## Si dangling bond (backed by three O) with added O near the interface of SiO2 on Si0.75Ge0.25(001) strained to Si, a-SiO2 side of interface 2, d = 3.6 Å
HISS results
remark: one site in one model; the site was built around H, so may be tight; a lower structure may be missing; the passivant also bonds to other atoms; not checked against measurements
passivation reaction energy Er (products minus reactants) using O2 molecules as the reference, with the Fermi level halfway between the Si0.75Ge0.25 band edges: -3.28 eV
passivation reaction energy (negative if exothermic) from H2O, releasing H2 (Fermi level at mid-gap of Si0.75Ge0.25): -0.52 eV

## V_S–O complex near the a-SiO2/1L-MoS2 interface, 1.5 Å from interface 1 in monolayer MoS2
HSE06+D3(BJ) results
remark: one site in one model; not checked against measurements
passivation reaction energy (negative if exothermic) exchanging atoms with O2 molecules at a Fermi level at mid-gap of monolayer MoS2: -4.12 eV
passivation reaction energy (negative if exothermic) from H2O, releasing H2 (Fermi level at mid-gap of monolayer MoS2): -1.50 eV

## a Ga dangling bond (backed by three N) with added O near the interface of Si3N4 on the polar faces of Al0.25Ga0.75N, 0.6 Å into the Al0.25Ga0.75N from interface 1, the metal face, (0001), of Al0.25Ga0.75N against Si3N4
HISS results
remark: one site in one model; the site was built around H, so may be tight; a lower structure may be missing; the passivant also bonds to other atoms; not checked against measurements
passivation reaction energy Er (products minus reactants) using O2 molecules as the reference, with the Fermi level halfway between the Al0.25Ga0.75N band edges: -3.09 eV
passivation reaction energy (negative if exothermic) from H2O, releasing H2 (Fermi level at mid-gap of Al0.25Ga0.75N): -0.33 eV

## an N vacancy with added O near the interface of HfO2 on GaN(0001), 1.5 Å into the GaN from interface 1, the Ga face, (0001), of GaN against HfO2
HISS results
remark: one site in one model; the defect moves or rebonds away from this site; includes a wider rearrangement of the stack; not checked against measurements
passivation reaction energy Er (products minus reactants) using O2 molecules as the reference, with the Fermi level halfway between the GaN band edges: -3.59 eV
passivation reaction energy (negative if exothermic) from H2O, releasing H2 (Fermi level at mid-gap of GaN): -0.83 eV